DFT results

OFF polymorph of SiO<sub>2</sub> under 1 bar at 355 K; PBE-D3(BJ); energy above the quartz form: 12.7 kJ/mol per T